Simulation summary

At the DFT-r2SCAN level, an O atom (bonded to 3 In and 1 Zn; 3.77 Å from the defect) at interstitial H (charge -1; as H on metal; nearest metals Zn at 1.6 Å, In at 1.9 Å, In at 3.0 Å, In at 3.4 Å and In at 3.5 Å) in amorphous In-Ga-Zn oxide (In:Ga:Zn = 3:1:1) (remark: such values missed their lab check; a learned potential made the glass; usually not the lowest form at this charge; the sign means little, as η is near 1) shows a ¹⁷O quadrupole coupling C_Q (eQV_zz/h) of -0.76 MHz and a η<sub>Q</sub> of 0.96.